At the DFT-r2SCAN level, one impact of a neutral 25 eV Ar atom on bare amorphous InGaZnO4 (incident along the normal, on a line that passes 1.57 Å from Ga 1.9 Å below the top and 1.76 Å from O 2.2 Å below the top, slab at 0 K, at the moment of the greatest force on the projectile) (remark: not checked against measurements; one trajectory, not a mean; a learned potential made the glass) shows a potential energy U, with U = 0 for the slab at rest and the projectile infinitely far away of 5.12 eV.
According to RPBE on r2SCAN geometries, one impact of a neutral 25 eV He atom on fluorinated monoclinic HfO2(-111), with 18.3 F per nm² (incident along the normal, aimed at a point 0.1 Å from the highest Hf atom, on a line that passes 0.54 Å from F 1.8 Å above the top and 0.10 Å from Hf at the top, slab at 0 K, at the moment of the greatest force on the projectile) (remark: not checked against measurements; one trajectory, not a mean) has a potential energy U, with U = 0 for the slab at rest and the projectile infinitely far away of 14.36 eV.
At the PBEsol on r2SCAN geometries level, one impact of a neutral 50 eV Ar atom on clean (110)-oriented molybdenum surface (projectile launched 75° from the normal, aimed to miss one top-layer molybdenum atom by 1.79 Å and another by 1.24 Å, 0 K substrate, taken when the projectile feels the strongest force) (remark: not checked against measurements; one trajectory, not a mean) shows a potential energy U, with U = 0 for the slab at rest and the projectile infinitely far away of 2.55 eV.
According to RPBE on r2SCAN geometries, one impact of a neutral 50 eV Ar atom on Si(111)-H (one H per top Si atom) with F substituted for H at 7.8 nm⁻² (incident along the surface normal, aim point 0.1 Å from the topmost Si, trajectory 0.10 Å from F (1.6 Å above the top) and 0.10 Å from a top Si, T = 0 K, at peak force on the projectile) (remark: not checked against measurements; one trajectory, not a mean) has a potential energy U, with U = 0 for the slab at rest and the projectile infinitely far away of 23.55 eV.
According to PBEsol on r2SCAN geometries, one impact of a neutral 50 eV Ar atom on 1L-MoS2 (projectile launched 75° from the normal, aimed to miss one top-layer sulfur atom by 1.74 Å and another by 1.81 Å, 0 K substrate, taken when the projectile feels the strongest force) (remark: not checked against measurements; one trajectory, not a mean) has a potential energy U, with U = 0 for the slab at rest and the projectile infinitely far away of 3.66 eV.
At the r2SCAN+rVV10 on r2SCAN geometries level, one impact of a neutral 50 eV Ar atom on β-Si3N4(0001) (6.0 NH2, 6.0 NH per nm²) after NH2 → F exchange at 4.0 per nm² (incident along the normal, aimed at a point 0.1 Å from the highest Si atom, on a line that passes 0.54 Å from H 0.8 Å above the top and 0.95 Å from N at the top, slab at 0 K, at the moment of the greatest force on the projectile) (remark: not checked against measurements; one trajectory, not a mean) shows a potential energy U, with U = 0 for the slab at rest and the projectile infinitely far away of 22.58 eV.
According to r2SCAN+rVV10 on r2SCAN geometries, one impact of a neutral 50 eV Ar atom on α-cristobalite SiO2(101) with 2.4 OSiMe3 and 2.4 OH per nm² (incident along the normal, on a line that passes 1.79 Å from H 0.4 Å above the top and 1.19 Å from H 0.1 Å below the top, slab at 0 K, at the moment of the greatest force on the projectile) (remark: not checked against measurements; one trajectory, not a mean) has a potential energy U, with U = 0 for the slab at rest and the projectile infinitely far away of 24.38 eV.
At the PBEsol on r2SCAN geometries level, one impact of a neutral 25 eV Ar atom on 1L-WSe2 (impacting along the normal, in-plane distances 1.12 Å from the uppermost Se and 1.16 Å from W 1.7 Å below the top, at 0 K, when the force on the projectile peaks) (remark: not checked against measurements; one trajectory, not a mean) shows a potential energy U, with U = 0 for the slab at rest and the projectile infinitely far away of 11.43 eV.